Computed values

[r2SCAN meta-GGA] CaCuOS (#129): ΔEf = -1.24 eV/atom
[GGA-PBEsol] CuBiS2 (R-3m): ΔEf = -0.22 eV/atom; vs experimental value: CuBiS2 (Pnma): formation enthalpy -138.2 kJ/mol, or -0.3581 eV/atom (298 K, EMF)
[r2SCAN+rVV10] Ti2Nb3Ru5 (#123): ΔEf = -0.48 eV/atom
[RPA@PBEsol] FeCoPd2 (#156) (remark: doubtful: it includes the strain energy of another functional's geometry): ΔEf = -0.03 eV/atom